DFT results

AlH2(NH3) + H channel of gas-phase AlH3(NH3) dissociation by B2GP-PLYP-D3(BJ)//ωB97X-D3(BJ) (remark: not checked against measurements) -> ΔE_diss(0 K) 3.67 eV
O + Ti system (two neutral atoms in free space), lowest electronic state found, unrestricted calculation by scalar-relativistic r²SCAN -> net number of unpaired spins at a separation of 0.125 Å 0.00, net number of unpaired spins at a separation of 0.15 Å 0.00, net number of unpaired spins at a separation of 0.2 Å 0.00, net number of unpaired spins at a separation of 0.25 Å 0.00, net number of unpaired spins at a separation of 0.3 Å 0.00, net number of unpaired spins at a separation of 0.35 Å 0.00
V_O near the Si4O5N2/Si(001) interface, 0.3 Å into the amorphous Si4O5N2 from interface 1, total charge 0, reaction: Si-Si + H2 → Si-H + H-Si by RPBE + transition-state theory with a kT/h prefactor (remark: one path at one site in one model; not checked against measurements) -> log10 of the ZPE-corrected forward rate constant in s⁻¹ at 125 °C -5.6, log10 of the ZPE-corrected forward rate constant in s⁻¹ at 400 °C 2.2, log10 k_−1 (k_−1 in s⁻¹, reverse step, ZPE-corrected) at 125 °C -12.0, log10 k_−1 (k_−1 in s⁻¹, reverse step, ZPE-corrected) at 400 °C -1.6
the reaction Ir(CH2CHCH2)* + H* → Ir* + CH3CHCH2* on Ir(211) by harmonic transition-state theory on optB88-vdW//rev-vdW-DF2 (remark: the same calculation in rev-vdW-DF2 missed its lab check on barriers; only an estimate, as no saddle converged) -> log₁₀(k1/s⁻¹), forward step, per site with θ = 1 for each adsorbed reactant, T = 200 °C 2.5, log₁₀(k1/s⁻¹), forward step, per site with θ = 1 for each adsorbed reactant, T = 300 °C 4.3, log₁₀(k1/s⁻¹), forward step, per site with θ = 1 for each adsorbed reactant, T = 400 °C 5.6, log10(k_rev/s⁻¹) at 300 °C, per site at unit coverages 9.4
amorphous phase of In-Ga-Zn-O with 2:1:1 cation stoichiometry, O atom (bonded to 2 Ga and 2 Zn; 2.92 Å from the defect) at an O vacancy (charge 0; the missing O was bonded to 2 Ga and 1 Zn; nearest metals Zn at 1.5 Å, Ga at 1.6 Å, Ga at 2.3 Å, Ga at 2.5 Å and Ga at 3.4 Å) by r2SCAN (remark: such values missed their lab check; a learned potential made the glass; the sign means little, as η is near 1) -> C_Q (e²qQ/h) of ¹⁷O 2.27 MHz, electric field gradient asymmetry parameter 0.98
cubic zinc-blende AlN with 16.7% of the cations substituted by Zn and 16.7% by Zr, cell and ions relaxed to zero stress, single Al32Zn8Zr8N48 SQS cell by PBEsol (remark: not checked against measurements) -> energy referenced to the wurtzite polymorph 33.5 meV per formula unit
polar orthorhombic (Pca21) HfO2 with Ce on 3.12% of the cation sites, cell and ions relaxed to zero stress, single Hf31CeO64 SQS cell by LDA (remark: not checked against measurements) -> Hill bulk modulus, BH 237 GPa, VRH shear modulus 118 GPa
W2C [#162], substitutional aluminum on the tungsten site (Al_{W}), rich conditions defined by equilibrium with the elemental solids or by vacancy formation energies falling to zero, other intermetallic or compound phases disregarded by RPBE on r²SCAN geometries (remark: not checked against measurements) -> solution energy of Al under W-rich conditions, relative to bulk Al 0.18 eV, solution energy of Al under C-rich conditions, relative to bulk Al 0.13 eV
a-Ga2O3, O atom (bonded to 3 Ga; 3.97 Å from the defect) at interstitial H (charge -1; as a hydroxyl; nearest metals Ga at 2.4 Å, Ga at 2.7 Å, Ga at 3.6 Å, Ga at 3.7 Å and Ga at 3.7 Å) by HSE06 on r²SCAN geometries (remark: such values missed their lab check; a learned potential made the glass; metals trap two of the electrons, and in HSE06 such forms are almost never as stable as charge +1) -> C_Q (e²qQ/h) of ¹⁷O 5.23 MHz
amorphous In-Zn oxide (In:Zn = 2:1), In atom (bonded to 6 O; 3.61 Å from the defect) at interstitial H (charge -1; as H on metal; nearest metals Zn at 1.6 Å, Zn at 1.7 Å, In at 3.0 Å, Zn at 3.3 Å and In at 3.4 Å) by r2SCAN (remark: not checked against measurements; a learned potential made the glass; usually not the lowest form at this charge; without the cell's charged background, about 0.2 eV higher per unit of positive charge; with the core hole its sign may differ) -> initial-state In 1s core-level binding energy shift relative to the In average in the defect-free film -0.07 eV, ΔEB(In 1s, initial state) with respect to the same site in the defect-free cell 0.01 eV
gas-phase EI fragmentation GeCl3I + e⁻ → [GeCl3]⁺ + I + 2e⁻ by ωB97M-V//ωB97X-D3(BJ) (remark: not checked against measurements) -> 0 K thermochemical limit for the reaction 10.91 eV
HfO2:Ti (25 cat%) in the monoclinic P21/c phase, cell and ions relaxed to zero stress, single Hf24Ti8O64 SQS cell by r²SCAN+rVV10 -> mean atomic charge of Ti from Bader analysis 2.35 e, mean atomic charge of Hf from Bader analysis 2.72 e, mean atomic charge of O from Bader analysis -1.31 e
freestanding (10-10)-oriented film of wurtzite AlN (P63mc, 7 cation layers thick), before adsorption by LDA on r²SCAN+rVV10 geometries (remark: not checked against measurements) -> surface energy per unit area (mean of both faces) 2.5 J m⁻², relative energy (bulk P63mc wurtzite taken as zero) 338.7 meV per cation, unsigned vacuum potential jump ΔV_vac between opposite faces 0.00 eV
tetragonal (P42/nmc) ZrO2 doped with Si on 3.12% of the cation sites, plus uncompensated vacancies on 1.56% of the O sites, cell and ions relaxed to zero stress, single Zr31SiO63 SQS cell by r²SCAN+rVV10 (remark: not checked against measurements) -> Hill bulk modulus, BH 194 GPa, VRH shear modulus 69 GPa
P4mm BaTiO3(001) ferroelectric capacitor with RuO2-terminated SrRuO3(001) top and bottom electrodes in short circuit, 17 cation planes thick, ending in BaO, cubic perovskite SrRuO3 strained to fit the film, abrupt single-domain model, with Pb in place of all the outermost cations at its top interface by LDA on r²SCAN+rVV10 geometries (remark: not checked against measurements; sensitive to spin; a band edge may be pinned at the Fermi level; a band edge is near the Fermi level in r2SCAN+rVV10, so carriers may spill into the film) -> up-minus-down polarization difference in n-type SBH, averaged over both electrodes 0.11 eV
corundum (Al2O3), substitutional iron on the aluminum site (Fe_{Al}), charge state +2, 3 unpaired electrons, free-carrier scattering neglected, defect concentration 1 × 10²⁰ cm⁻³, directionally averaged by r²SCAN + T-matrix and Boltzmann transport (remark: this method missed its lab check on dopants that give free carriers; the defect's scattering is probably a little low; leaves out scattering by the defect's spin or reorientation) -> decrease in the lattice contribution to the thermal conductivity at 300 K 15 %, 1/κ_defective − 1/κ_pristine at 300 K 4.4 m K/kW
reaction SiH3Cl* → SiH3* + Cl* on Si-terminated ZrSi2(021) (axes c < a < b) by RPBE//rev-vdW-DF2 (remark: not checked against measurements) -> reaction energy with each species adsorbed separately -1.26 eV
CHF3 on suspended monolayer hexagonal BN, molecular adsorbate, areal density 0.74 nm⁻² by HSE06-D3//r²SCAN+rVV10 (remark: not checked against measurements) -> ΔE_ads (negative means binding) -0.16 eV
Sn3 cluster on Cu(100), energetically best arrangement flat on the substrate by r²SCAN+rVV10 -> r_min(Sn-Sn) within the cluster 2.98 Å, minimum distance to surface Cu atoms 2.55 Å, net Bader charge of the cluster 0.57 e, cluster net spin magnetic moment from Hirshfeld analysis 0.0 μ_B, binding energy of the cluster to the surface, relative to the free cluster in the same frozen geometry (positive if bound) 7.50 eV
HfO2/SiO2 (IL)/Si(001), Si atom (bonded to 1 H at 1.73 Å and 4 Si at 2.33 to 2.52 Å; bonded to the added H; 7.4 Å into the Si from the Si/SiO2 interface at the channel's upper face) at interstitial H (charge -1; 7.4 Å into the Si from the Si/SiO2 interface at the channel's lower face) in a stack by r²SCAN ΔSCF on HSE06 geometries (remark: atoms' shifts narrowly missed their lab check; one small model of the interface; the frozen core made Si's shifts 12% too large in test molecules) -> BE(Si 2p) − mean BE(Si 2p inside defect-free Si) -0.43 eV
the reaction Co(acac)3* → Co(acac)2* + acac* on Si-terminated CoSi2(111), acac: acetylacetonate by harmonic transition-state theory on optB88-vdW//rev-vdW-DF2 (remark: the same calculation in rev-vdW-DF2 missed its lab check on barriers; DFT didn't follow the whole path) -> lg(k_fwd/s⁻¹) at 200 °C 7.6, lg(k_fwd/s⁻¹) at 300 °C 8.8, lg(k_fwd/s⁻¹) at 400 °C 9.6, log10(k_rev/s⁻¹) at 300 °C, per site at unit coverages -2.0, log10 of the reactive sticking probability at 300 °C -3.0
hydroxylated α-cristobalite SiO2(101) (single silanols, 4.9 OH/nm²), O atom (in C4H11O3Si; bonded to C and Si; accepting an H bond from O) of the adsorbed product of the step O-Si(OEt)3* + H2O → O-Si(OH)(OEt)2* + EtOH (earlier: Si(OEt)4 binds at O-H and loses OEt as EtOH), surface concentration Γ = 0.61 nm⁻² by r²SCAN ΔSCF on r²SCAN+rVV10 geometries (remark: its lab check passed, but had no case like this; the product may have lower forms) -> O 1s XPS peak position on a binding-energy scale zeroed at the adsorbate-free surface's vacuum level and calibrated with one measured line 538.20 eV, O 1s binding energy shift relative to the substrate peak 0.23 eV, initial-state contribution to the O 1s core-level shift relative to the substrate peak 0.20 eV, screening component of the substrate-referenced oxygen 1s binding-energy shift 0.03 eV
MoSi2 [#139], (110) stacking fault, displacement vector 1/4[1-11], under 2% biaxial compression in the fault plane by PBEsol on r²SCAN geometries (remark: the same calculation in r2SCAN missed its lab check) -> planar fault energy 367 mJ/m²
amorphous phase of In-Ga-Zn-O with 3:1:2 cation stoichiometry, H atom (neighbours Ga at 1.58 Å (which has 3 O), In at 2.24 Å (5 O); nearest O at 2.64 and 2.64 Å) at interstitial H (charge -1; as H on metal; nearest metals Ga at 1.6 Å, In at 2.2 Å, Zn at 3.2 Å, Zn at 3.3 Å and Zn at 3.3 Å) by HSE06 on r²SCAN geometries (remark: such values missed their lab check, which had only other elements; a learned potential made the glass; usually not the lowest form at this charge) -> ²H quadrupole coupling C_Q (eQV_zz/h) 0.079 MHz, electric field gradient asymmetry parameter 0.12
m-ZrO2, fluorine interstitial defect complexed with a hydrogen interstitial defect (F_{i}–H_{i}), charge +1, spin 1/2, about C1 symmetry, nucleus: Zr with 7 O at 2.06 to 2.27 Å, 3.06 Å from the atom with the most spin by PBEsol on HSE06 geometries (remark: the isotropic part lacks core polarization) -> anisotropic component (A∥ − A_iso)/2 of the ⁹¹Zr hyperfine tensor -0.20 MHz
the reaction Ni(PF3)4(g) + 1/2 Si2Cl6(g) + 3/2 H2(g) → NiSi(s) + 4 PF3(g) + 3 HCl(g) by RPBE//rev-vdW-DF2 (remark: this method missed its lab check, putting depositions too far uphill) -> E_elec(products) − E_elec(reactants) 2.52 eV, ΔG_rxn (200 °C, each gas at 1 bar) -0.71 eV, ΔG_rxn (300 °C, each gas at 1 bar) -1.32 eV, ΔG_rxn (400 °C, each gas at 1 bar) -1.93 eV
F interstitial in amorphous Ga-Zn-O (Ga:Zn = 5:1), site where it relaxes to a fluoride ion in charge state -1, F coordinated to two Ga atoms at 1.94 and 2.02 Å, EF at the CBM, relative to ½F2 by HSE06 (relaxed in HSE06) (remark: a learned potential made the glass; not checked against measurements; one site in one model) -> energy of formation for charge state -1 -3.70 eV
dicobalt hexacarbonyl tert-butylacetylene adsorbed on Si(111), with one CH3 on each top Si atom, molecular adsorbate, areal density 0.87 nm⁻² by rev-vdW-DF2//r²SCAN+rVV10 (remark: not checked against measurements) -> ΔE_ads (negative means binding) -0.65 eV
MoO(HCl)(NH2)Cl3 adsorbed on Mo/N-terminated β-Mo2N(001) by rev-vdW-DF2 (remark: some starts fell apart, so it may be short-lived) -> minimum Mo-Mo bond length between adsorbate and surface 2.66 Å, d(Cl_ads–Mo_surf), shortest 2.49 Å, d(O_ads–Mo_surf), shortest 1.99 Å, length of the longest Mo-Cl bond within the adsorbed species 2.84 Å, Cl-H bond length of the adsorbed species 1.31 Å, Mo-N bond length of the adsorbed species 1.94 Å
α-quartz GeO2 [P3121], Y on Ge's site by r²SCAN with HSE06 band edges + a polaron self-interaction correction (remark: this method missed its lab check on levels) -> zero-phonon line energy E_ZPL for capture of an electron by the defect with charge 0 3.04 eV, dFC (electron capture, initial charge state 0) 1.33 eV, average phonon energy for electron capture in charge state 0 51 meV, S (Huang–Rhys, lower bound) for e⁻ capture at q = 0 26.2, classical electron capture barrier ΔEb (initial charge 0) 0.54 eV, emission bandwidth at 300 K for electron capture by a center of charge 0 0.71 eV
As + Rh system (two neutral atoms in free space), lowest electronic state found, classical scattering, repulsive part of the potential, vs. center-of-mass energy by scalar-relativistic MP2 (remark: not checked against measurements; far from CCSD(T), as second order isn't enough) -> momentum-transfer cross section at 100 eV 4.34 Å², momentum-transfer cross section at 300 eV 2.85 Å², momentum-transfer cross section at 1000 eV 1.55 Å², momentum-transfer cross section at 3000 eV 0.823 Å²
C2H6 adsorbed on the (111) facet of NiSi2 with Si as the terminating layer by rev-vdW-DF2 -> C-H bond length of the adsorbed species 1.10 Å, internal C-C bond length of the adsorbate 1.53 Å